Calculated properties

rhombohedral Cs₃In₃P₂ (space group R3̄m) by SevenNet-0 (machine-learned potential) (remark: doubtful: it relaxed to a cell whose proportions differ from the given one's by over 8%) -> minimum optical phonon frequency ω_min at the Γ point (imaginary modes negative) 19.62 cm-1
rhombohedral Co₃Ga₂Sn₂ (space group R3̄m) by PET-OMat-S (machine-learned potential) -> minimum optical phonon frequency ω_min at the Γ point (imaginary modes negative) 88.01 cm-1
trigonal ZrW₂O₈ (space group P3̄m1) by MACE-MPA-0+D3(BJ) (machine-learned potential) -> minimum optical phonon frequency ω_min at the Γ point (imaginary modes negative) 45.67 cm-1
Sc2PSb (space group P63/mmc) by DFT (PBEsol) -> minimum optical phonon frequency ω_min at the Γ point (imaginary modes negative) 78.47 cm-1